Computed values

Within DFT (PBEsol), Ti2TaWCo8Ni4 (#42) is found to have a cell volume per atom of 11.3 Å3/atom. Cu3Pt2Ag4 (Fmm2) was studied in DFT (PBEsol), where its cell volume per atom equals 14.6 Å3/atom. GeSi5 (#11) was studied in SevenNet-0 (machine-learned potential), where its cell volume per atom equals 20.9 Å3/atom. Within DFT (PBEsol), Sr3Mg2Zn7 (#12) is found to have a cell volume per atom of 21.1 Å3/atom.